DFT results

CePd2Sn4 (space group Cmcm) by r²SCAN -> E_f -0.6 eV atom⁻¹